First-principles data

- monoclinic Mg<sub>5</sub>HgO<sub>6</sub> (C2/m): r2SCAN+D3(BJ) (remark: doubtful: the cell and its end members may not have kept one structure) mixing energy relative to HgO and MgO in the P3221 structure 119.8 meV/atom
- triclinic MgHg<sub>2</sub>O<sub>3</sub> (P1): LDA (remark: doubtful: it includes the strain energy of another functional's geometry) mixing energy relative to HgO and MgO in the P3221 structure 101.6 meV/atom